Simulation summary

compound & symmetry & system & theory & result \\
\hline
CdGaSbTe & R3m & - & r2SCAN & crystal density 5.62 g/cm3; formation energy with respect to competing phases 43 meV atom⁻¹; energy of cohesion 2.53 eV per atom \\
chalcopyrite zinc tin phosphide & - & - & HSE06+D3 & atomic volume 21.9 Å³ per atom \\
NiAs-type titanium monoantimonide & - & - & Meep, on r2SCAN+rVV10 & polarization extinction ratio (PER) of the wire grid at 193 nm 16.2 dB; pass-axis transmittance of the wire grid at 193 nm 30 % \\
B2 Mo1 Ti1 & Amm2 & - & first-order quasi-harmonic phonons in HSE06 (with r2SCAN's k-mesh correction) & HSE06 equilibrium volume at room temperature with phonon contributions 10.20 Å³ per atom; fraction of the positive contribution to thermal expansion canceled by modes with negative Grüneisen parameters at room temperature (HSE06) 0.00 % \\
γ-BaAlF5 & P21 & - & a fit to the RPA's screening (on r2SCAN's bands) & range-separation parameter 1.46 Å⁻¹ \\
Be2Ge2Sb3P & C2 & - & r2SCAN & G-modulus 47 GPa; tensile modulus 113 GPa \\
Ge1 Te4 Zn2 & I$\bar{4}$ & - & TASK & computed difference between the minimum direct gap and the fundamental gap with the TASK functional 0.13 eV \\
As3 Ge3 Rb1 & Pnma & - & r2SCAN+rVV10 & aa component of the lattice thermal conductivity tensor at room temperature (BTE with r2SCAN force constants) 1.20 W m⁻¹ K⁻¹; b-axis κ$_{l}$ at room temperature obtained by solving the BTE with the r²SCAN functional 5.69 W m⁻¹ K⁻¹; κ$_{ph}$ ∥ c (300 K, BTE, r2SCAN) 0.43 W m⁻¹ K⁻¹; phonon mean free path at which the normalized cumulative κ$_{L}$ reaches 0.5 (BTE with r2SCAN, T = 300 K) 17.6 nm; κ$_{L}$ (avg., isotopically pure, 300 K, r2SCAN-BTE) 2.55 W m⁻¹ K⁻¹; r2SCAN BTE 4ph share of heat-carrying phonon scattering at room temperature 11.0 % \\
zircon-type scandium vanadate & I4$_{1}$/amd & temperature: 300, grain: 20, mass of: Sc, mass: 88.9 & Boltzmann equation in PET-MAD, on a structure that the potential relaxed and DFT didn't, with Sc's mass set to 88.9 & direction-averaged lattice thermal conductivity κ$_{lat}$ at room temperature from the phonon BTE with a machine learning potential and one element's atomic mass altered 3.36 W m⁻¹ K⁻¹; maximum directional κ$_{lat}$ at room temperature from the phonon BTE with an ML potential and an artificial mass for one element 3.76 W m⁻¹ K⁻¹; lattice thermal conductivity along the least conductive direction at room temperature (BTE, machine-learned potential, atomic mass of one element changed) 3.17 W m⁻¹ K⁻¹; κ$_{lat}$ anisotropy (max/min) at room temperature from the phonon BTE using an ML potential, with mass substitution on one element 1.19; average isotopically pure lattice thermal conductivity at room temperature (BTE, machine-learning potential, atomic mass of one element changed) 3.37 W m⁻¹ K⁻¹; mean frequency-normalised phonon broadening at room temperature from Boltzmann transport using an ML force field with one element's atomic mass artificially changed 4.05 % \\
K1 Pr1 Te2 & R$\bar{3}$m & - & r2SCAN+rVV10 & bulk modulus 30 GPa \\
Co1 Pt1 Sc4 & I422 & - & r2SCAN & total magnetic moment per atom 0.25 Bohr magnetons per atom \\
Cd15 Sn2 Sr2 & R$\bar{3}$m & (01$\bar{1}$2) surface & r2SCAN & surface energy 0.65 J/m2 \\
Ni2 Se1 Y2 & R$\bar{3}$m & - & r2SCAN & bulk modulus 92 GPa \\
Cd2BeO3 & Cmc21 & - & DD-r2SCANH with spin-orbit coupling & computed band gap E$_{g}$ 2.95 eV \\
S6 Sb2 Sn1 Tl2 & P$\bar{3}$ & - & r2SCAN+rVV10 & total magnetic moment per atom 0.00 Bohr magnetons per atom \\
C2 La1 Li1 N4 & P2$_{1}$/m & - & r2SCAN+rVV10 & crystal density 3.72 g/cm3; formation energy with respect to competing phases -13 meV atom⁻¹; energy of cohesion 5.97 eV per atom \\